At the rVV10 level, monoclinic In₂Ga₂Se₃Te in Pm shows an enthalpy of formation of -0.44 eV per atom.
At the HSE level, RuAlGa in Fdd2 shows an enthalpy of formation of -0.74 eV per atom.